First-principles data

We ran PET-MAD-S 1.6 (machine-learned potential) on WMo3N4 (space group Cmce) (remark: doubtful: the cells may differ in a second way, such as a distortion that only some of them made, so their differences needn't come from the stated change) and found that its highest zone-centre vibration of the computed cell is 606.5 cm⁻¹ and its energy relative to the P63mc order is 22.88 meV/atom. When CuGaAsCl (space group Cc) (+1.5% uniaxial deformation along [010]) is calculated with GGA-PBE, the volume is 24.4 Å³ per atom. We ran r²SCAN+rVV10 on B2NSb (space group C2/m) and found that its density of states within about 0.2 eV of the Fermi level is 0.075 states/eV per atom. We ran GGA-PBE on Fe2Ag4GaSi (space group R-3m) and found that its formation energy is 0.34 eV per atom. We ran MACE-MPA-0 (machine-learned potential) on Sn3Hf3N8 (space group Imm2) and found that its volume is 13.3 Å³ per atom. When HfWO5 (space group Pmn21) is calculated with RPBE, the mean electron effective mass is 0.76 electron masses. When Sr2TiN2Br2 (space group I4/mmm) (-0.8% uniaxial deformation along [001]) is calculated with GGA-PBEsol (remark: doubtful: the gap is so narrow that the bands may be crossed or inverted), the calculated smallest direct gap is 0.418 eV. We ran LDA on WC-type WN (+1.2% uniaxial deformation along [1-100]) and found that its lowest optical phonon at the zone centre (negative if imaginary) is 480.6 cm⁻¹. We ran PET-OMat-S (machine-learned potential) on SnSiGe2 (space group P-4m2) and found that its volume is 25.7 Å³ per atom. We ran rev-vdW-DF2 on MgGe2O3 (space group P4mm) and found that its mean electron effective mass is 0.52 electron masses. We ran GGA-PBE on BiNiO3 (space group R3c) and found that its net magnetic moment is 0.15 μB per atom. When CuCNO (space group R3m) is calculated with GGA-PBEsol (remark: doubtful), the hole mass (harmonic mean over directions) is 1.776 m_e. We ran rSCAN on VN (space group Fm-3m) (on the lattice of NbN) and found that its net magnetic moment is 0.92 μB per atom. We ran LDA+U on CSi2O6 (space group C222) and found that its calculated smallest direct gap is 6.095 eV. When NbMoO5 (space group Amm2) (-1% uniaxial deformation along [001]) is calculated with GGA-PBEsol, the net magnetic moment is 0.08 μB per atom. When paraelectric LiNbO3 (space group R-3c) ((11-20)-plane biaxial strain: -0.5%) is calculated with GGA-PBEsol, the strain normal to the (11-20) plane is 0.307 %.